Computed values

Compound, System, Method, Remark, Result
α-cristobalite SiO2(101) with 4.9 single silanols per nm², "N atom (in Cl2H3HfN2; bonded to 2 H, N and Hf) of the adsorbed product of the step O-HfCl3* + N2H4 → O-HfCl2(NHNH2)* + HCl (earlier: HfCl4 binds at O-H and loses Cl as HCl), coverage 0.61 per nm²", PBEsol ΔSCF on r2SCAN+rVV10 geometries, "its lab check passed, but had no case like this; the product may have lower forms", "N 1s core-level binding energy (CLBE, from the surface's pre-adsorption vacuum level, aligned to one measured peak) 406.65 eV"
pristine monoclinic ZrO2(-111), "N atom (bonded to H and 2 Si, and to Zr of the surface; donating an H bond to O) of intact adsorbed SiMe3(NHSiMe3), coverage 0.75 × 10¹⁴ cm⁻²", r2SCAN ΔSCF on r2SCAN+rVV10 geometries, "its lab check passed, but had no case like this; at best metastable, as a reacted form is lower", "N 1s core-level binding energy (CLBE, from the surface's pre-adsorption vacuum level, aligned to one measured peak) 403.27 eV"
"β-Si3N4(0001) (6.0 NH2/nm², 6.0 NH/nm²)", "N atom (in NH; bonded to H, and to N and Si of the surface) of reacted NH (turned into H3N2 (with NH2 from the slab, on Si)), coverage 0.67 × 10¹⁴ cm⁻²", r2SCAN ΔSCF on r2SCAN+rVV10 geometries, "its lab check passed, but had no case like this; other products may be lower", "N 1s core-level binding energy (CLBE, from the surface's pre-adsorption vacuum level, aligned to one measured peak) 402.71 eV; ΔBE(N 1s) vs. the substrate peak 2.29 eV; N 1s initial-state shift vs. the substrate line 1.48 eV; final-state term of ΔEB(N 1s) relative to the substrate peak 0.81 eV"
clean α-Al2O3(0001) slab, "N atom (in C8H24N4Ta; bonded to 2 C and Ta; one of 2 alike) of reacted Ta(NMe2)5 (split into C8H24N4Ta (on Al and O) and C2H6N (on Al)), coverage 0.73 × 10¹⁴ cm⁻²", r2SCAN ΔSCF on r2SCAN+rVV10 geometries, "its lab check passed, but had no case like this; other products may be lower", "N 1s core-level binding energy (CLBE, from the surface's pre-adsorption vacuum level, aligned to one measured peak) 403.85 eV"
"AlN(0001), with NH2 on three in four of the top Al atoms and NH3 on the rest", "surface N atom (bonded to 3 H and Al; donating 2 H bonds to N, donating an H bond to O; 0.1 Å below the adsorbate-free surface's top heavy atom) beside reacted HCOOH (split into CHO2 (with no bond to the surface) and H (on N)), coverage 1.00 per nm²", r2SCAN ΔSCF on r2SCAN+rVV10 geometries, "its lab check passed, but had no case like this; the slab has an unscreened polarization field; the slab's own field lowers the top's lines by roughly 0.55 eV against the substrate's; other products may be lower", "N 1s core-level binding energy (CLBE, from the surface's pre-adsorption vacuum level, aligned to one measured peak) 403.07 eV; ΔBE(N 1s) vs. the substrate peak 2.37 eV; N 1s initial-state shift vs. the substrate line 1.18 eV"
non-crystalline HfO2 carrying 6.7 fluorine atoms per nm² of surface, "N atom (bonded to 2 C and Si, and to Hf of the surface) of intact adsorbed SiMe3(NMe2), coverage 0.84 × 10¹⁴ cm⁻²", HSE06 ΔSCF on r2SCAN+rVV10 geometries, "its lab check passed, but had no case like this; one small patch, and a learned potential made the glass; the surface is metastable, as it has a lower form", "N 1s core-level binding energy (CLBE, from the surface's pre-adsorption vacuum level, aligned to one measured peak) 404.96 eV"
bare Mo(110) slab, "N atom (in C8H24N4Ta; bonded to 2 C and Ta; one of 2 alike) of reacted Ta(NMe2)5 (split into C8H24N4Ta (on Mo) and C2H6N (on Mo)), coverage 0.89 × 10¹⁴ cm⁻²", r2SCAN ΔSCF on r2SCAN+rVV10 geometries, "its lab check passed, but had no case like this; other products may be lower; the hole is probably overscreened in this small cell; a charge-transfer final state, so the main line may lie higher", nitrogen 1s electron binding energy below the Fermi level after calibration against a single experimental peak 398.04 eV
pristine TiN(100), "surface N atom (bonded to 5 Ti, and to Mo of the adsorbate; 0.1 Å above the adsorbate-free surface's top heavy atom) beside intact adsorbed MoCl5, coverage 0.86 × 10¹⁴ cm⁻²", r2SCAN ΔSCF on r2SCAN+rVV10 geometries, "its lab check passed, but had no case like this; may be in another magnetic state; may include a change of magnetic state", nitrogen 1s electron binding energy below the Fermi level after calibration against a single experimental peak 396.90 eV; ΔBE(N 1s) vs. the substrate peak -0.32 eV; final-state term of ΔEB(N 1s) relative to the substrate peak -0.69 eV
Ir(111) with a quarter monolayer of O adsorbed at fcc hollows in a (2×2) pattern, "N atom (bonded to 2 N, and to Ir of the surface) of intact adsorbed benzotriazole, coverage 0.98 × 10¹⁴ cm⁻²", r2SCAN ΔSCF on r2SCAN+rVV10 geometries, "its lab check passed, but had no case like this", nitrogen 1s electron binding energy below the Fermi level after calibration against a single experimental peak 400.74 eV
gaseous tetrakis(isocyanato)silane (Si(NCO)4), "N atom (bonded to C and Si; one of 4 alike), isolated molecule", HSE06 ΔSCF on r2SCAN+rVV10 geometries, -, nitrogen 1s ionisation energy referred to the vacuum level and calibrated against one measured line 406.07 eV; ΔEB(N 1s) relative to N bound to 3 H in NH3(g) 0.55 eV
"(2×2)-O/Ru(0001) (0.25 ML, hcp hollow)", "N atom (bonded to 2 H and N; donating an H bond to O) of intact adsorbed N2H4, coverage 0.99 × 10¹⁴ cm⁻²", RPBE ΔSCF on r2SCAN+rVV10 geometries, -, nitrogen 1s electron binding energy below the Fermi level after calibration against a single experimental peak 399.41 eV
non-crystalline InGaZnO4 carrying 6.9 OH per nm² of surface, "N atom (in H8NSi3; bonded to 3 Si) of reacted trisilylamine (split into H8NSi3 (on O) and H (on Ga)), coverage 0.86 × 10¹⁴ cm⁻²", PBEsol ΔSCF on r2SCAN+rVV10 geometries, "its lab check passed, but had no case like this; one small patch, and a learned potential made the glass; the surface is metastable, as it has a lower form; other products may be lower", "N 1s core-level binding energy (CLBE, from the surface's pre-adsorption vacuum level, aligned to one measured peak) 402.75 eV"